Simulation summary

At the MACE-MPA-0 (machine-learned potential) level, the (100) surface of Sc2ZrIn (I-4m2) (6.5 Å thick film) shows a γ_surf of 1.29 J/m².